A Sn atom occupying an In lattice site (site 1 of 2) in InGaAs2 (I-42m) (substituted fraction x = 1/8) was studied in r2SCAN+D3(BJ)-ATM (remark: doubtful: it includes the strain energy of another functional's geometry), where its substitution energy E_sub equals 1.18 eV.

An Y atom occupying a Lu lattice site in Ba2LuWO6 (Fm-3m) (substituted fraction x = 1/4) was studied in DFT (LDA) (remark: doubtful: it includes the strain energy of another functional's geometry), where its substitution energy E_sub equals 0.06 eV.

A Zn atom occupying a Ga lattice site (site 3 of 5) in In2Ga5P3Sb4 (P1) (substituted fraction x = 1/15) was studied in DFT (LDA) (remark: doubtful: it includes the strain energy of another functional's geometry), where its substitution energy E_sub equals 0.41 eV.

A Cu atom occupying a Zn lattice site in Ni2AuZn (P4/mmm) (substituted fraction x = 1/8) was studied in DFT-PBEsol, where its substitution energy E_sub equals 0.81 eV.

A Fe atom occupying a Co lattice site in MnCoSn4 (C2/m) (substituted fraction x = 1/4) was studied in DFT-PBEsol (remark: doubtful), where its substitution energy E_sub equals 0.16 eV.

Within r2SCAN+D4, a Se atom occupying a Te lattice site in CuAlSTe (Cc) (substituted fraction x = 1/10) is found to have a substitution energy E_sub of -0.71 eV.

A Ni atom occupying a Co lattice site in Co2In3 (P-3m1) (substituted fraction x = 1/12) was studied in DFT-PBEsol, where its substitution energy E_sub equals -0.60 eV.

Within DFT (LDA), a Bi atom occupying a Sn lattice site (site 2 of 2) in Sn3Si5 (I-42m) (substituted fraction x = 1/15) (remark: doubtful) is found to have a substitution energy E_sub of 1.07 eV.

Se substituting for Te in Sc6RuTe2 (P31m) (1 in 6) was studied in optPBE-vdW (remark: doubtful: it includes the strain energy of another functional's geometry), where its substitution energy E_sub equals -0.51 eV.

Within PET-OMat-S (machine-learned potential), a Mg atom occupying a Si lattice site in C54-TiSi2 (substituted fraction x = 1/24) is found to have a substitution energy E_sub of 1.45 eV.

A Ni atom occupying a Cu lattice site in YCuOSe (P4/nmm) (substituted fraction x = 1/8) was studied in DFT-r2SCAN, where its substitution energy E_sub equals 0.64 eV.

An Al atom occupying a C lattice site (site 1 of 2) in Si6C (R3m) (substituted fraction x = 1/8) was studied in AM05 (remark: doubtful: it includes the strain energy of another functional's geometry), where its substitution energy E_sub equals -0.83 eV.

Within r2SCAN+SOC, Cd substituting for Ca in Ca2PdZn4Si3 (P-4m2) (1 in 8) (remark: doubtful: it includes the strain energy of another functional's geometry) is found to have a substitution energy E_sub of 2.54 eV.

A Cd atom occupying an Ag lattice site in MoPd9Ag2 (P4/mmm) (substituted fraction x = 1/4) was studied in DFT-PBEsol, where its substitution energy E_sub equals -0.98 eV.

P substituting for Se (site 2 of 5) in Cd4Zn2Se5Te (P3m1) (1 in 15) was studied in r2SCAN+rVV10, where its substitution energy E_sub equals 1.95 eV.

An In atom occupying a Sn lattice site (next to 3 Ge and 1 Sn) in Sn3Ge3Si2 (Pm) (substituted fraction x = 1/12) was studied in DFT-HSE06 (remark: doubtful: it includes the strain energy of another functional's geometry), where its substitution energy E_sub equals 0.46 eV.

Within mBEEF, a Cd atom occupying a Sc lattice site (next to 2 In, 2 Mg and 8 Sc) in MgSc6In (P4/mmm) (substituted fraction x = 1/24) (remark: doubtful: it includes the strain energy of another functional's geometry) is found to have a substitution energy E_sub of -0.58 eV.

Cu substituting for Ge (next to 1 S and 5 Te) in Ge6SSeTe4 (Pm) (1 in 24) was studied in DFT-PBEsol, where its substitution energy E_sub equals 0.40 eV.

A P atom occupying a C lattice site in Mn2ZnC (R-3m) (substituted fraction x = 1/7) was studied in DFT-HSE06, where its substitution energy E_sub equals 0.33 eV.

Within r2SCAN+SOC, P substituting for Se (site 1 of 3) in Sc4SSe5 (C2/m) (1 in 15) (remark: doubtful: it includes the strain energy of another functional's geometry) is found to have a substitution energy E_sub of 1.95 eV.

A Cu atom occupying a Pd lattice site in Ca5Pd2Ge (Fmmm) (substituted fraction x = 1/8) was studied in r2SCAN+rVV10, where its substitution energy E_sub equals 1.35 eV.

Within HSE06+D3(BJ), Cl substituting for Se (site 2 of 4) in Hf2ZrSnSe8 (P2/m) (1 in 16) (remark: doubtful: it includes the strain energy of another functional's geometry) is found to have a substitution energy E_sub of -1.15 eV.

A Pd atom occupying a Co lattice site (site 2 of 3) in Co3NiSi2 (Pmn21) (substituted fraction x = 1/12) was studied in DFT-r2SCAN, where its substitution energy E_sub equals 0.15 eV.

Within MS1, Mg substituting for Cu in Cu2SnTe3 (Cm) (1 in 10) (remark: doubtful: it includes the strain energy of another functional's geometry) is found to have a substitution energy E_sub of -1.00 eV.

An In atom occupying an Al lattice site (site 2 of 2) in D022 TaAl3 (substituted fraction x = 1/27) was studied in BLYP (remark: doubtful: it includes the strain energy of another functional's geometry), where its substitution energy E_sub equals 1.40 eV.

Within DFT-r2SCAN, a Cd atom occupying a Hg lattice site (site 2 of 2) in Hg3Zn2Te5 (C2) (substituted fraction x = 1/9) is found to have a substitution energy E_sub of -0.73 eV.

Within PET-OMat-S+D3(BJ) (machine-learned potential), an In atom occupying a Mg lattice site in MgCdZn2Se4 (Pmm2) (substituted fraction x = 1/4) is found to have a substitution energy E_sub of 1.98 eV.

A Zn atom occupying a Co lattice site in Co2HfSi2 (I4/mmm) (substituted fraction x = 1/10) was studied in vdW-DF2, where its substitution energy E_sub equals 1.85 eV.

Within r2SCAN+rVV10, a Pt atom occupying a Cu lattice site in TiNiCuZn (F-43m) (substituted fraction x = 1/8) is found to have a substitution energy E_sub of -1.49 eV.

Within DFT-r2SCAN, a Tl atom occupying an In lattice site in CuInTe2 (I-42d) (substituted fraction x = 1/10) is found to have a substitution energy E_sub of 0.78 eV.

Sr substituting for K in K2AgCuTe2 (P-6m2) (1 in 8) was studied in PET-MAD-S 1.6 (machine-learned potential), where its substitution energy E_sub equals -0.76 eV.

Within DFT-r2SCAN, a Ti atom occupying an In lattice site in Nb3In (Pm-3n) (substituted fraction x = 1/8) is found to have a substitution energy E_sub of -0.32 eV.